Calculations on SnHfSiGeO7 [No. 1] (ε_[001] = -3.6%, uniaxial) with PET-OMAD-S (machine-learned potential) yield a strain energy of 4.863 meV atom⁻¹ and a uniaxial tensile stress (negative in compression) of -3.231 GPa.

Calculations on 2H delafossite YCuO2 (under uniaxial strain of +1.6% in the [0001] direction, other dimensions fixed) with r2SCAN+D3(BJ)-ATM yield a strain energy of 3.483 meV atom⁻¹ and a uniaxial tensile stress (negative in compression) of 4.545 GPa.

Calculations on Pb5C4Ge [I-4m2] (-0.5% biaxial strain in the (001) plane) with PET-OMat-S (machine-learned potential) yield a strain energy of 0.326 meV atom⁻¹ and a mean biaxial stress (tension positive) of -0.484 GPa.

With PET-OMat-S (machine-learned potential), we obtain for A15 V3Ir (sheared by +1.5% between the [001] and [110] axes) a strain energy of 0.907 meV atom⁻¹ and a shearing stress (τ) of 1.446 GPa.

With PBEsol, we obtain for Mg3Cu2In [P4/mmm] (+1.5% biaxial strain in the (001) plane, other dimensions held) (remark: doubtful: the k-mesh, or the interpolation on it, may be too coarse) a strain energy of 3.747 meV atom⁻¹ and a mean biaxial stress (tension positive) of 1.851 GPa.

With r2SCAN+rVV10, we obtain for Cu2CdSnS2Se2 [No. 5] (-0.75% (001) biaxial strain) a strain energy of 0.678 meV atom⁻¹ and a mean biaxial stress (tension positive) of -0.642 GPa.

With TM, we obtain for Ruddlesden-Popper Ba2SnO4 [I4/mmm] (-0.8% biaxial strain in the (001) plane) a strain energy of 1.631 meV atom⁻¹ and a mean biaxial stress (tension positive) of -1.698 GPa.

Calculations on hcp Ti (ε_[11-20] = +1%, uniaxial) with MACE-MPA-0 (machine-learned potential) yield a strain energy of 0.369 meV atom⁻¹ and a uniaxial tensile stress (negative in compression) of 0.665 GPa.

With PET-MAD-S 1.6+D3(BJ) (machine-learned potential), we obtain for Ga2TaAsO8 [No. 65] (-1.2% (010) biaxial strain) a strain energy of 5.886 meV atom⁻¹ and a mean biaxial stress (tension positive) of -7.964 GPa.

With CHGNet 0.3.0 (machine-learned potential), we obtain for D019 WCo3 [P63/mmc] (-3% biaxial strain in the (10-10) plane) a strain energy of 22.38 meV atom⁻¹ and a mean biaxial stress (tension positive) of -10.54 GPa.

Calculations on ScGaZnO4 [No. 160] (-0.75% (0001) biaxial strain) with LDA yield a strain energy of 1.269 meV atom⁻¹ and a mean biaxial stress (tension positive) of -2.507 GPa.

With PBEsol, we obtain for BaSnF6 [No. 166] (ε_[11-20] = +2%, uniaxial) a strain energy of 1.072 meV atom⁻¹ and a uniaxial tensile stress (negative in compression) of 1.117 GPa.

With r²SCAN, we obtain for B2NP [No. 160] (-0.75% (0001) biaxial strain) a strain energy of 1.694 meV atom⁻¹ and a mean biaxial stress (tension positive) of -4.187 GPa.

With PBEsol, we obtain for B3N2P [No. 119] (ε_[110] = -2.4%, uniaxial) a strain energy of 6.790 meV atom⁻¹ and a uniaxial tensile stress (negative in compression) of -11.70 GPa.

With EAM (force field), we obtain for hcp Fe [No. 194] (-0.75% (11-20) biaxial strain) a strain energy of 0.368 meV atom⁻¹ and a mean biaxial stress (tension positive) of -0.649 GPa.

Calculations on Lu2Al2GaN5 [R-3m] (-3.6% uniaxial strain along [1-100]) with r²SCAN yield a strain energy of 13.90 meV atom⁻¹ and a uniaxial tensile stress (negative in compression) of -12.36 GPa.